We ran r2SCAN on the Hf–Mo antisite pair in beta-hafnium molybdate (charge: 0) and found that its energy to exchange two nearby atoms is 3.09 eV. When a neutral samarium monovacancy (VSm) in Fe$_{12}$Sm$_2$P$_7$ (No. 174) (1d position, fractional coordinates 1/3, 2/3, 0.5, samarium-rich environment) is calculated with r2SCAN, the formation energy is 3.26 eV.